Calculated properties

Crystal; Symmetry; Theory; Result
rhombohedral H2NaPtRb; R3m; EV93; calculated band gap 2.13 eV
monoclinic Po3Se8Te; C2; r2SCAN+D3(BJ); V/N 29.2 Å³/atom
orthorhombic AsMgPPb; I2_12_12_1; DD-RSH-CAM; calculated band gap 0.64 eV
triclinic AuHTe; P-1; rVV10; ΘD (elastic) 116.9 K
cubic PdZn7; Fm-3m; TPSS; calculated band gap 0.00 eV
rhombohedral ordered CdS0.2Se0.8; R3m; HSE06 hybrid DFT; calculated band gap 1.52 eV
cubic ordered SrSe0.75S0.25; Pm-3m; PET-OMat-S (machine-learned potential); bulk modulus 42 GPa
tetragonal AuPd2; I4/mmm; r2SCAN meta-GGA; V/N 15.8 Å³/atom